DFT results

| Crystal | Symmetry | System | Method | Theoretical energy gap [eV] |
|---|---|---|---|---|
| V2Zn3HgGa2 | Fmmm | - | DFT-PBEsol | 0.00 |
| Ga4BP4Sb | - | (11-20) film, about 8 Å thick (on the ordered crystal's own axes) | DFT-PBEsol | 0.40 |